DFT results

compound	symmetry	system	method	remark	result
amorphous Ga-Zn-O with Ga:Zn = 2:1	-	O atom (bonded to 2 Ga and 1 Zn; 2.64 Å from the defect) at an O vacancy (charge 0; the missing O was bonded to 2 Ga and 1 Zn; nearest metals Zn at 1.5 Å, Ga at 1.6 Å, Ga at 1.8 Å, Ga at 3.1 Å and Ga at 3.3 Å)	LAK on r2SCAN geometries	such values missed their lab check; a learned potential made the glass	electric quadrupole coupling constant C_Q of the O-17 nucleus -5.26 MHz
cubic gallium monophosphide	-	nitrogen–sulfur complex (N$_\text{P}$–S$_\text{P}$), charge 0, spin 1/2, about Cs symmetry, nucleus: Ga with 3 P at 2.34 to 2.35 Å and 1 S at 2.40 Å, 4.31 Å from the atom with the most spin	r2SCAN on HSE06 geometries	this charge is never the stable one; the isotropic part lacks core polarization; in a test radical the isotropic part was over 25% off the all-electron value	gallium-69 contact hyperfine constant 204 MHz; axial hyperfine coupling constant b of ⁶⁹Ga (with A∥ = a + 2b) 7.76 MHz
a bilayer of WSiGeN4 (N-Si-N-W-N-Ge-N from the bottom) midway between AbBcBbA BcCaCcB and AbBcBbA CaAbAaC stacking	-	sites lettered from the bottom, anions in capitals	optB86b-vdW	not checked against measurements	energy relative to AbBcBbA BcCaCcB stacking 10.45 meV per unit cell; interlayer separation measured between the facing planes of atoms 3.019 angstrom; electrostatic potential of the top vacuum region relative to the bottom one -1007.4 mV
O diffusion along the coincidence interface of Ir(111) with two sheets of graphene	-	near-coincidence match of 13:16 surface cells, in-plane rotation 13.9°, misfit accommodated by straining graphene -0.5% and -0.5%	r2SCAN+rVV10	the same calculation in r2SCAN missed its lab check; an idealized interface	diffusion activation energy along [-101], including any defect formation 0.82 eV; diffusion activation energy along [1-21], including any defect formation 0.82 eV; minimum activation energy over directions, referenced to bulk diffusion -2.01 eV; Q$_{gb}$,min − Q$_{bulk}$ + E$_{seg}$ -5.71 eV
Si–O cleavage reaction Si(CH$_{3}$)$_{2}$(OH)–OSiH$_{3}$ + OH⁻ + N(CH$_{3}$)$_{4}$⁺ in water (cluster model of low-κ OSG)	-	associative mechanism, 3 additional explicit waters, preformed etchant complex at 1 mol/L	PBE0-D3(BJ)/SMD//B3LYP-D4	this method missed its lab check; the change with temperature is unreliable	base-10 logarithm of the per-bond Eyring rate in s⁻¹ at 80 °C and a pre-associated etchant concentration of 1 mol L⁻¹ 2.4
reaction of TiCl$_{4}$ with CH$_{3}$CH$_{2}$OH to form Ti(CH$_{3}$CH$_{2}$O)Cl$_{3}$ and HCl in the gas phase	-	-	transition-state theory with Eckart tunneling on r2SCAN-D4//ωB97X-D3(BJ)	the same calculation in ωB97M-V missed its lab check on rates	log10 k at 100 °C (high-pressure limit, k in cm³ molecule⁻¹ s⁻¹) -15.0; log10 k at 200 °C (high-pressure limit, k in cm³ molecule⁻¹ s⁻¹) -14.8; log10 k at 300 °C (high-pressure limit, k in cm³ molecule⁻¹ s⁻¹) -14.7; log10 k at 400 °C (high-pressure limit, k in cm³ molecule⁻¹ s⁻¹) -14.6
Al$_{3}$Ru$_{2}$	No. 139	tungsten diffusion by exchange with a vacancy, substitutional on the Al site, paired with V_Al	DFT-r2SCAN	-	q$_{Bader}$(W) at the transition state -0.25 e; μ(W) at the transition state 0 μB; relaxation volume at the saddle point -5.4 Å³; shortest W–Ru separation in the transition-state geometry 2.44 angstrom; shortest W–Al separation in the transition-state geometry 2.64 angstrom
periclase (magnesium monoxide)	-	rhodium substituting for magnesium, charge -1, spin 1, about Oh symmetry, nucleus: Mg with 6 O at 1.97 to 2.12 Å, 4.25 Å from the atom with the most spin, mean of 6 alike	PBEsol on HSE06 geometries	the isotropic part lacks core polarization	²⁵Mg Fermi contact term a$_{iso}$ -2.83 MHz; b(²⁵Mg) = (A∥ − a)/2 -0.22 MHz